Simulation summary

monoclinic Hf<sub>3</sub>Zr<sub>3</sub>Nb<sub>2</sub>N<sub>8</sub> (space group C2/m), neutral C<sub>i</sub> center, 48 atoms per supercell / MS1 / density of states within about 0.4 eV of the Fermi energy 0.295 states/eV per atom
tetragonal Mg<sub>3</sub>Au<sub>2</sub>In (space group P4/mmm) / r2SCAN-L (remark: doubtful) / density of states within about 0.2 eV of the Fermi energy 0.325 states/eV per atom